| Formula | Space group | System | Theory | Remark | Result |
|---|---|---|---|---|---|
| halite-structure MgO with 2 Sc on the Mg sublattice and 2 N on the O sublattice, 16 formula units per cell | - | lowest arrangement found, stress-free, space group Fmmm, pseudocubic axes a ≤ b ≤ c, single domain at 0 K and fixed strain | DFT-LDA | not checked against measurements; r2SCAN+rVV10 misses the rise in permittivity seen in real (Be,Mg)O films | dielectric constant along c between fields of ±1 MV/cm 12.2; P<sub>c</sub>(E<sub>c</sub> = 1 MV/cm) − P<sub>c</sub>(0) for a field along c 0.99 μC/cm²; dielectric energy density at an applied field of 1 MV/cm in the c direction 0.50 J/cm³ |
| α-quartz SiO2 | P3221 | F on O's site next to Sn on Si's site, net spin 1 μB at charge 0 and 0 μB at charge -1, in a metastable form at charge 0 | r2SCAN + one-dimensional multiphonon theory with HSE06 coupling | it has rearranged away from the named sites; one vibration describes it poorly; such values missed their lab check badly, and real capture can be far faster | direct multiphonon-emission cross section for conduction-band electron capture at 300 K, q = 0 9.5e-20 cm² |